Computed values

An O atom (bonded to 2 In and 2 Zn at 2.00 to 2.19 Å) in amorphous InZnO_x (In/Zn = 2/1) (quenched structure 5, no defects) was studied in r²SCAN with semicore states (remark: such values missed their lab check; a learned potential made the glass), where its C_Q(¹⁷O) equals 2.62 MHz. Within LAK on r²SCAN geometries, an O atom (bonded to 2 In and 1 Ga; 3.08 Å from the defect) at interstitial H (charge +1; as a hydroxyl; nearest metals Ga at 2.5 Å, In at 2.6 Å, In at 2.7 Å, In at 2.8 Å and In at 2.8 Å) in amorphous indium gallium zinc oxide with an atomic ratio of In:Ga:Zn = 3:2:1 (remark: such values missed their lab check; a learned potential made the glass) is found to have a C_Q(¹⁷O) of 4.27 MHz. An O atom (neighbours Ga at 1.82 Å (which has 4 O), In at 2.13 Å (3 O), In at 2.20 Å (6 O); 2.95 Å from the defect) at an O vacancy with one H 2.7 Å away (charge -1; as H on metal; the missing O was bonded to 2 In and 1 Zn; the metals nearest to the vacant site are Zn at 1.7 Å, In at 1.7 Å, In at 2.3 Å, Zn at 3.2 Å and In at 3.3 Å) in reduced-density amorphous InGaZnO4 (ρ = 5.53 g cm⁻³) was studied in HSE06 on r²SCAN geometries (remark: such values missed their lab check; a learned potential made the glass; metals trap two of the electrons, and in HSE06 such forms are almost never as stable as charge +1), where its C_Q(¹⁷O) equals 5.83 MHz and its EFG asymmetry parameter η equals 0.32. Within LAK on r²SCAN geometries, an O atom (bonded to 4 Zn at 1.92 to 2.07 Å) in amorphous Ga-Zn oxide (Ga:Zn = 1:2) (defect-free, quenched sample 6) (remark: such values missed their lab check; a learned potential made the glass; the sign means little, as η is near 1) is found to have a C_Q(¹⁷O) of -1.46 MHz. Within LAK on r²SCAN geometries, an O atom (bonded to 1 In and 2 Ga; 1.74 Å from the defect) at interstitial H (charge -1; as a hydroxyl; nearest metals In at 2.5 Å, Ga at 2.6 Å, Ga at 2.6 Å, In at 3.0 Å and Ga at 3.2 Å) in amorphous InGaO_x (In/Ga = 1/5) (remark: such values missed their lab check; a learned potential made the glass; metals trap two of the electrons, and in HSE06 such forms are almost never as stable as charge +1) is found to have a C_Q(¹⁷O) of 3.66 MHz. Within r²SCAN with semicore states, an O atom (bonded to 3 In and 1 Zn at 1.98 to 2.26 Å) in amorphous InZnO_x (In/Zn = 1/2) (quenched structure 3, no defects) (remark: such values missed their lab check; a learned potential made the glass) is found to have a C_Q(¹⁷O) of -2.42 MHz. Within r²SCAN with semicore states, an O atom (bonded to 2 In and 2 Zn at 2.02 to 2.17 Å) in amorphous InZnO_x (In/Zn = 1/1) (quenched structure 5, no defects) (remark: such values missed their lab check; a learned potential made the glass) is found to have a C_Q(¹⁷O) of 2.09 MHz. Within r2SCAN meta-GGA, an O atom (bonded to 1 In, 2 Ga and 1 Zn; 3.43 Å from the defect) at interstitial H (charge +1; as a hydroxyl; nearest metals Zn at 2.5 Å, Ga at 2.6 Å, In at 2.6 Å, In at 2.7 Å and In at 2.7 Å) in amorphous indium gallium zinc oxide with an atomic ratio of In:Ga:Zn = 2:3:1 (remark: such values missed their lab check; a learned potential made the glass) is found to have a C_Q(¹⁷O) of 2.65 MHz and an EFG asymmetry parameter η of 0.54. An O atom (bonded to 2 In and 1 Ga; 3.55 Å from the defect) at interstitial H (charge +1; as a hydroxyl; nearest metals In at 2.6 Å, In at 2.6 Å, In at 3.0 Å, In at 3.4 Å and In at 3.4 Å) in amorphous InGaO_x (In/Ga = 1/1) was studied in LAK on r²SCAN geometries (remark: such values missed their lab check; a learned potential made the glass; the sign means little, as η is near 1), where its C_Q(¹⁷O) equals -2.44 MHz. Within LAK on r²SCAN geometries, an O atom (bonded to 4 In; to 3 In without the defect; 2.37 Å from the defect) at interstitial H (charge -1; as H on metal; nearest metals In at 1.9 Å, In at 1.9 Å, In at 2.3 Å, In at 3.0 Å and Zn at 3.6 Å) in amorphous InZnO_x (In/Zn = 5/1) (remark: such values missed their lab check; a learned potential made the glass; usually not the lowest form at this charge) is found to have a C_Q(¹⁷O) of -1.73 MHz. An O atom (neighbours In at 1.99 Å (which has 4 O), In at 2.08 Å (6 O), In at 2.11 Å (4 O); 3.26 Å from the defect) at an O vacancy with one H 3.2 Å away (charge -1; as H on metal; the missing O was bonded to 4 In; the metals nearest to the vacant site are In at 1.8 Å, In at 1.8 Å, In at 2.4 Å, In at 3.8 Å and In at 3.8 Å) in amorphous InGaO_x (In/Ga = 3/1) was studied in r2SCAN meta-GGA (remark: such values missed their lab check; a learned potential made the glass; metals trap two of the electrons, and in HSE06 such forms are almost never as stable as charge +1), where its C_Q(¹⁷O) equals 4.71 MHz and its EFG asymmetry parameter η equals 0.38. Within LAK on r²SCAN geometries, an O atom (bonded to 3 Ga; 3.15 Å from the defect) at an O vacancy (charge 0; the missing O was bonded to 2 In and 1 Ga; nearest metals In at 1.8 Å, Ga at 1.8 Å, In at 2.5 Å, Ga at 3.6 Å and Ga at 3.6 Å) in amorphous InGaO_x (In/Ga = 1/2) (remark: such values missed their lab check; a learned potential made the glass) is found to have a C_Q(¹⁷O) of 4.65 MHz.